{"compound": "aqueous reaction between the HF2⁻ anion and SiH3-Cl that breaks the Si–Cl bond", "system": "3 additional explicit waters, etchant concentration 1 mol/L, associative mechanism, alternative to the lowest-energy path located", "method": "ωB97M-V/SMD//B3LYP-D4", "remark": "this method missed its lab check; rough, as a constrained structure stands in for a saddle", "Gibbs free energy barrier at 25 °C (largest rise from the reactants or any preceding minimum) [kJ mol⁻¹]": 28.0}